Computed values

We ran r²SCAN+rVV10 with HSE06 band edges on the Mg$_{3}$Sb$_{2}$(0001)/InSb(111)B heterojunction, coincidence cell 2 and found that its valence band offset ΔE$_{v}$ (positive if lower in InSb) is -0.903 eV and its conduction band offset ΔE$_{c}$ (positive if lower in InSb) is -0.474 eV.
We ran r²SCAN+rVV10 on ZrS(001) on a CaS(100) substrate (remark: this method failed a lab check: work of separation) and found that its W$_{sep}$ is 0.414 J/m².
We ran a dielectric-dependent hybrid+SOC on the CaSnO$_{3}$/AgNbO$_{3}$ heterojunction on La$_{0.5}$Y$_{0.5}$ScO$_{3}$(001) (remark: this method failed a lab check: barrier for electrons) and found that its conduction band offset ΔE$_{c}$ (positive if lower in CaSnO$_{3}$) is -1.07 eV.
When Ta$_{5}$Hf$_{3}$C$_{4}$ [Pmc2$_{1}$] is calculated with DFT (r2SCAN), the atomic volume is 14.6 Å³/atom.
We ran r²SCAN+rVV10 on δ-NbN(100) on a MgO(100) substrate, coincidence cell 2 (remark: this method failed a lab check: work of separation) and found that its W$_{sep}$ is 2.29 J/m².
When PdSe$_{2}$ monolayer in contact with Ti$_{3}$C$_{2}$Cl$_{2}$ is calculated with r²SCAN+rVV10, the unrelaxed work of separation W$_{sep}$ is 0.231 J/m², the interface distance d is 3.28 Å, the work function Φ of the contact is 4.56 eV and the vacuum level with the sheet relative to that without it is 0.0914 eV.
We ran r²SCAN+rVV10 with HSE06 band edges on the B$_{6}$O(01$\bar{1}$2)/rhombohedral Ga$_{2}$O$_{3}$(01$\bar{1}$2) heterojunction and found that its valence band offset ΔE$_{v}$ (positive if lower in Ga$_{2}$O$_{3}$) is 4.01 eV and its conduction band offset ΔE$_{c}$ (positive if lower in Ga$_{2}$O$_{3}$) is 2.18 eV.
We ran r²SCAN+rVV10 on La$_{5}$Si$_{3}$Br [P6$_{3}$/mcm] and found that its formation energy per atom is -0.95 eV atom⁻¹.